DFT results

the reaction H2* → 2 H* on Ir(211) precovered with 9.1 H per nm², 1.09 nm² cell
functional: RPBE//rev-vdW-DF2
remark: a stray imaginary mode, so a lower structure may lie near; the saddle is mainly another motion than the bond's breaking
Ea from the adsorbed reactant: 0.24 eV
transition-state energy relative to the separately adsorbed products: 0.83 eV
transition-state energy relative to the gas-phase reactant: 0.26 eV

clean Al(110) surface after addition of 4.4 Cl/nm², recoil ejection of Cl from the surface, kick along the outward normal to the Cl atom, which has 1 Cl-Al bond to the surface and is outermost, 0.90 nm² cell at 0 K, one trajectory after a recoil of 4.973 eV
functional: r²SCAN molecular dynamics
F_restoring on Cl at t = 10.17 fs: 2.20 eV/Å
F_restoring on Cl at t = 22.26 fs: 1.90 eV/Å
F_restoring on Cl at t = 36.47 fs: 1.43 eV/Å
F_restoring on Cl at t = 50.37 fs: 1.10 eV/Å
F_restoring on Cl at t = 70.02 fs: 0.76 eV/Å
F_restoring on Cl at t = 92.87 fs: 0.42 eV/Å

In-Ga-Zn oxide (amorphous, 5:1:6 metal atomic ratio), Zn atom (bonded to 4 O; 3.09 Å from the defect) at an O vacancy with one H 2.7 Å away (charge -1; as H on metal; the missing O was bonded to 1 In and 3 Zn; the metals nearest to the vacant site are Zn at 1.6 Å, Zn at 1.8 Å, In at 2.0 Å, Zn at 2.2 Å and Zn at 3.1 Å)
functional: HSE06 on r²SCAN geometries
remark: such values missed their lab check; a learned potential made the glass; it may ionize in a larger cell; metals trap two of the electrons, and in HSE06 such forms are almost never as stable as charge +1
C_Q (e²qQ/h) of ⁶⁷Zn: -17.4 MHz

the gas-phase ion-pair formation e⁻ + Ti(CH2Ph)Cl3 → TiCl3⁻ + CH2Ph⁺ + e⁻
functional: B2GP-PLYP-D3(BJ)//ωB97X-D3(BJ)
remark: not checked against measurements
thermodynamic threshold energy at 0 K: 7.20 eV

missing Si atom near the SiO2/4H-SiC(11-20) interface, 5.3 Å into the 4H-SiC from interface 1, at a site bonded to 4 C
functional: DFT (r2SCAN)
remark: one site in one model; a metastable level in HSE06; the defect moves or rebonds away from this site; the same calculation in HSE06 missed its lab check
E(+1/0) − EV in terms of the 4H-SiC valence band edge: 1.63 eV
E(0/-1) − EV in terms of the 4H-SiC valence band edge: 1.13 eV

wurtzite GaN in P63mc, In on Ga's site next to a vacancy of N, charge +2, spin 1/2, about Cs symmetry, nucleus: Ga with 4 N at 1.94 to 1.95 Å, 3.29 Å from the atom with the most spin, mean of 2 alike
functional: r²SCAN on HSE06 geometries
∫(ρ↑ − ρ↓) dV over the atom's Voronoi cell: 0.004 electrons

tetragonal WSi2 in No. 139, vacancy-assisted Os migration, on W's site, paired with a vacancy of W
functional: optB86b-vdW on r²SCAN geometries
remark: not checked against measurements; may not be converged with the cell's size
solute–vacancy binding energy (positive = attractive): 0.26 eV

amorphous indium zinc oxide with an atomic In:Zn ratio of 5:1, In atom (bonded to 7 O; 3.62 Å from the defect) at an O vacancy (charge 0; the missing O was bonded to 3 In and 1 Zn; nearest metals In at 2.0 Å, In at 2.2 Å, In at 2.5 Å, Zn at 3.3 Å and In at 3.5 Å)
functional: DFT (r2SCAN)
remark: not checked against measurements; a learned potential made the glass; it may ionize in a larger cell; with the core hole its sign may differ
initial-state In 1s core-level shift (CLS) from the mean In binding energy in the defect-free film: -0.17 eV
change in the atom's initial-state In 1s binding energy on introducing the defect: 0.01 eV

amorphous gallium zinc oxide with an atomic Ga:Zn ratio of 1:2, O atom (bonded to 2 Ga and 1 Zn; 2.83 Å from the defect) at an O vacancy holding two H (charge 0; as two H on metals; the missing O was bonded to 1 Ga and 3 Zn; nearest metals Zn at 2.0 Å, Ga at 2.2 Å, Zn at 2.3 Å, Zn at 2.3 Å and Ga at 3.3 Å)
functional: DFT (r2SCAN)
remark: such values missed their lab check; a learned potential made the glass
¹⁷O NMR quadrupolar coupling parameter C_Q: 5.30 MHz
η (EFG): 0.69

Ge(100)-(2×1):Br with one Br per dimer atom, etch step (*Ge)GeBr3 + HBr(g) → *GeH + GeBr4(g) (HBr breaking the last Ge-Ge back bond; once the site has reacted with 2 HBr), 1.28 nm² cell
functional: rev-vdW-DF2//r²SCAN+rVV10
remark: r2SCAN+rVV10 missed its lab check on barriers; a barrierless path may exist; a higher saddle may lie on the way; includes the strain of a crowded layer; may include the relief of strain in an etched pit; the saddle covers only a later part of the step; the saddle covers only part of the step
Ea,rev (from adsorbed products): 1.55 eV

monoclinic HfO2, Sr_Hf-V_O associate, charge +1, spin 1/2, on the O site with 3 Hf at a mean 2.08 Å, about C1 symmetry, nucleus: O with 3 Hf at 2.05 to 2.19 Å, 2.38 Å from the atom with the most spin
functional: DD-PBE0 on HSE06 geometries
remark: this charge is never the stable one
isotropic hyperfine parameter a for ¹⁷O: -35.7 MHz
electron–nuclear dipolar coupling constant T for ¹⁷O (A∥ = A_iso + 2T): -39.4 MHz
¹⁷O quadrupole coupling constant: -3.77 MHz
∫(ρ↑ − ρ↓) dV over the atom's Voronoi cell: 0.239 electrons

non-crystalline GeS2, one HF molecule, at one cell's bottleneck, centred 2.37 Å from the nearest atom of the undisturbed glass, closest contact H to S 2.02 Å
functional: PBE0-D3(BJ) on r²SCAN+rVV10 geometries
remark: not checked against measurements; a learned potential made the glass
percolation barrier for permeation through the glass, measured from the free gas: -0.12 eV
bottleneck energy of the easiest diffusion path through the glass, relative to the most stable site: 0.30 eV

hydroxylated (101) face of α-cristobalite SiO2 with 4.9 OH nm⁻² present as single silanols, band of the Si-O stretch of OH bonded to Al and Si (one mode per cell) at the reacting site before the step Al-O-H* + HfCl4 → Al-O-HfCl3* + HCl (earlier: AlMe3 monomer binds at O-H and loses Me as CH4, then H2O replaces the grafted group's Me with OH, releasing CH4 (twice)), 1.6 nm² cell
functional: rev-vdW-DF2
remark: such values missed their lab check in r2SCAN+rVV10; less sure, as it couples to atoms that were held
harmonic frequency: 795 cm⁻¹

4H-SiC, Ta_i center, 4H polytype, charge +3, no free-carrier scattering, 1e20 defects/cm³, averaged over directions
functional: r²SCAN + T-matrix and Boltzmann transport
remark: this method missed its lab check on dopants that give free carriers; the defect's scattering is probably a little low
200 K lattice thermal conductivity: 139 W/(m K)
400 K lattice thermal conductivity: 80.3 W/(m K)
600 K lattice thermal conductivity: 61.3 W/(m K)

silicon-doped GaP (F-43m) with a dopant concentration of 7.7×10²⁰ atoms/cm³ (3.12% of the phosphorus replaced), periodic array of neutral dopants, at the undoped r2SCAN lattice, no spin-orbit coupling
functional: HSE06 on r²SCAN geometries
remark: this method missed its lab check
hole optical effective mass: 0.451 m_0
intraband plasma frequency: 1.54 eV

amorphous indium gallium oxide with an atomic In:Ga ratio of 1:5, In atom (neighbours O at 2.15, 2.18, 2.18 and 2.25 Å; H at 1.68 Å; nearest metal Ga at 2.84 Å; 1.68 Å from the defect) at an O vacancy holding one H (charge -1; as H on metal; the missing O was bonded to 1 In and 2 Ga; nearest metals Ga at 1.4 Å, Ga at 1.6 Å, In at 2.4 Å, Ga at 2.8 Å and Ga at 3.4 Å)
functional: LAK on r²SCAN geometries
remark: such values missed their lab check, which had only other elements; a learned potential made the glass; metals trap two of the electrons, and in HSE06 such forms are almost never as stable as charge +1
C_Q(¹¹⁵In): -407 MHz
η (EFG): 0.30

periclase (MgO), Li_Mg-Sc_Mg associate, in its lowest form at each charge
functional: DD-r²SCAN
remark: the supercell may bias an open shell's anisotropy; not checked against measurements
lowest principal value of the elastic dipole tensor for q = +1, EF = E_VBM (positive = expansive): 5.0 eV
middle of the three eigenvalues of the elastic dipole P, charge state q = +1, Fermi level pinned at the VBM, P > 0 for expansion: 5.8 eV
P1 in the +1 charge state for EF = Ev (elastic dipole principal values ordered P1 ≥ P2 ≥ P3, positive for dilatation of the crystal): 6.9 eV

corundum-type Ga2O3, N_O center, charge +5, N relaxed off the site, like an interstitial beside a vacancy, no free-carrier scattering, 1e20 defects/cm³, averaged over directions
functional: HSE06 (partly with r²SCAN force constants) + T-matrix and Boltzmann transport
remark: the same calculation in r2SCAN missed its lab check on dopants that give free carriers; the defect's scattering is probably a little low
κL (300 K, boundary MFP 20 nm): 4.20 W/(m K)
κL (300 K, boundary MFP 100 nm): 5.60 W/(m K)
κL (300 K, boundary MFP 1000 nm): 7.73 W/(m K)

ferroelectric orthorhombic (Pca2_1) Hf0.5Zr0.5O2 with 1.56% uncompensated oxygen vacancies (per O site), (111) film at +2% biaxial strain, one quasi-random Hf16Zr16O63 cell, uniform polarization reversal with the polar and spacer layers swapping roles
functional: DFT (r2SCAN)
remark: the same calculation in r2SCAN+rVV10 missed its lab check; another path to the same state is lower; real films switch at far lower fields
homogeneous-switching coercive field from the path's steepest slope, forward: 11.6 MV/cm
theoretical intrinsic coercivity from the steepest slope of the polarization-reversal path, backward: 11.8 MV/cm

tetragonal Ru2Al3 in No. 139, interstitial P diffusion
functional: PBEsol on rescaled r²SCAN geometries
remark: not checked against measurements
activation barrier for 3D migration neglecting zero-point vibrational energy: 2.41 eV
migration energy Em for three-dimensional diffusion including r2SCAN ZPE: 2.39 eV

β-Si3N4(10-10) (4.5 NH2/nm², 4.5 NH/nm²), Ga atom (bonded to 3 C, and to N of the surface) of intact adsorbed GaMe3, coverage 0.76 per nm²
functional: r²SCAN on r²SCAN+rVV10 geometries
atoms-in-molecules (AIM) charge on Ga in the ground state: 1.32 e
Bader charge on Ga in the core-hole state, including the charge of the hole: 1.59 e
adsorbate Bader electron gain in the core-hole state (overstates charge transfer): 0.17

uncoated rutile-phase SnO2(110), ordered monolayer of the sulfonic acid C10H5F17O3S (R-SO3H → RSO3* + H*, R = 1H,1H,2H,2H-perfluorodecyl, H* on a surface anion), 1.86 molecules per nm², 2 per cell
functional: rev-vdW-DF2
remark: this kind of calculation missed its lab check; sensitive to the slab's thickness; such tilts were far too large
average tilt of the tails away from the perpendicular to the surface: 65 degrees

SrF2(111), ligand transfer F* + AlCl(CH3)2 → CH3* + AlFCl(CH3), which hands CH3 to a top Sr atom (originally bonded to 7 F), 1.29 nm² cell
functional: ωB97M-V//r²SCAN+rVV10
remark: r2SCAN+rVV10 missed its lab check on barriers; a higher saddle may lie on the way
reaction barrier with respect to the adsorbed reactant: 2.47 eV
transition-state energy vs. reactants at infinite separation: 0.53 eV
reverse activation barrier relative to the adsorbed products: 1.46 eV
maximum energy climb along the path through desorption, from any state to a later one: 3.13 eV

prereactive complex in the gas-phase abstraction reaction of ZrCl4 with GeH3 forming ZrCl3 and GeH3Cl, doublet
functional: ωB97X-D3(BJ)
entropy with respect to the infinitely separated reactants (298 K, 1 bar): -135.5 J/(mol K)
length of the additional Zr-Ge bond between the two reactants: 3.06 angstrom
Mayer bond order (MBO) of the additional Zr–Ge bond linking the reactants: 0.34
Hirshfeld charge of the first reactant fragment: -0.11 e
summed atomic spin populations Σρ_spin of the reactant 1 fragment: 0.34

a-Hf0.5Zr0.5O2/a-SiO2 stack, O atom (bonded to 3 Hf at 1.99 to 2.27 Å; 3.3 Å from the defect's centre; 4.3 Å into the amorphous Hf0.5Zr0.5O2 from the interface) at interstitial H (charge -2; spin moment 1 μB; 4.5 Å into the amorphous Hf0.5Zr0.5O2 from the interface) in a stack
functional: PBEsol ΔSCF on HSE06 geometries
remark: atoms' shifts narrowly missed their lab check; one small model of the interface; includes a wider rearrangement of the stack
initial-state (IS) core-level shift ΔEIS of O 1s, with the mean binding energy inside the defect-free amorphous Hf0.5Zr0.5O2 taken as zero: -0.72 eV
total minus initial-state O 1s BE shift, both measured from the mean line inside the amorphous Hf0.5Zr0.5O2 with the defect absent: 0.09 eV

In-Ga-Zn oxide (amorphous, 3:1:1 metal atomic ratio), O atom (bonded to 4 In; 3.49 Å from the defect) at an O vacancy with one H 2.8 Å away (charge -1; as H on metal; the missing O was bonded to 3 In and 1 Ga; the metals nearest to the vacant site are Ga at 1.4 Å, In at 2.0 Å, In at 2.5 Å, In at 3.6 Å and Ga at 3.9 Å)
functional: LAK on r²SCAN geometries
remark: such values missed their lab check; a learned potential made the glass; metals trap two of the electrons, and in HSE06 such forms are almost never as stable as charge +1
¹⁷O NMR quadrupolar coupling parameter C_Q: -2.88 MHz

amorphous In-Ga oxide (In:Ga = 3:1), O atom (bonded to 2 In and 1 Ga; 3.13 Å from the defect) at an O vacancy (charge 0; the missing O was bonded to 3 In; nearest metals In at 1.6 Å, In at 2.2 Å, In at 2.6 Å, In at 2.8 Å and Ga at 3.0 Å)
functional: DFT (r2SCAN)
remark: not checked against measurements; a learned potential made the glass; with the core hole its sign may differ
initial-state O 1s core-level shift (CLS) from the mean O binding energy in the defect-free film: 0.16 eV
change in the atom's initial-state O 1s binding energy on introducing the defect: 0.17 eV

ZrSe2-supported ZrSSe layer (Se-Zr-S upward) in AbC BaC registry, sites lettered from the bottom, anions in capitals, strained to a common lattice
functional: HSE06-D3(BJ) on r²SCAN+rVV10 geometries
remark: not checked against measurements
electrostatic potential step Δφ across the slab (vacuum above minus below): 14.6 mV

clean Si(001)-2×1 with +3.0% in-plane biaxial strain, neutral Sn atom on Si's site, 2.51 nm² cell
functional: r²SCAN+rVV10
mean distance from tin in the sixth atomic layer to its bonded host neighbours: 2.56 angstrom
average Sn bond length to host neighbours, layer 9: 2.56 angstrom

GeO2/Ge(001) interface with Sb substituting the Ge of a dangling bond backed by two Ge and one O, 0.8 Å into the Ge from interface 1
functional: HISS
remark: one site in one model; shallow levels aren't counted
thermodynamically stable charge state across the entire band gap of Ge: 0.00 e

diamond cubic Si, Au_Si-Se_Si associate, charge +1, spin 1, about C3v symmetry, nucleus: Au with 3 Si at 2.40 Å and 1 Se at 2.74 Å, part of the defect and with the most spin
functional: PBEsol on HSE06 geometries
remark: the ground state is unsure
∫(ρ↑ − ρ↓) dV over the atom's Voronoi cell: 0.314 electrons

short-circuited RuO2(100)/Hf0.5Zr0.5O2(001)/RuO2(100) capacitor with a polar Pca2_1 film and O-terminated electrodes, 8 cation planes thick, ordered alloy, rutile RuO2 strained to fit the film, abrupt single-domain model, polarization counted from cubic fluorite, with 1/2 H added for each outermost cation at its top interface, at the bottom electrode
functional: PBEsol with a finer k-mesh on r²SCAN+rVV10 geometries
remark: the same calculation in r2SCAN+rVV10 missed its lab check; an electrode reconstructed; sensitive to spin; includes any change in the interface's bonding
change in electron barrier height on polarisation reversal (pointing away from the electrode minus towards it): 1.45 eV